Q: What does hybrid DFT (HSE06) give for Pd3CuAg2O6 in P2/m?
A: The volume is 12.9 Å³ per atom.

Q: What does DFT (r2SCAN) give for NaPVO4 in I-4, No. 82?
A: The volume is 14.1 Å³ per atom.

Q: What does DFT (r2SCAN) give for HgRhZr2 in P4/mmm, No. 123 (remark: doubtful: it relaxed to a cell whose proportions differ from the given one's by over 8%)?
A: The volume is 19.6 Å³ per atom.

Q: What does DFT (r2SCAN) give for BaAg2SiTe3Se in Cm?
A: The volume is 30.9 Å³ per atom.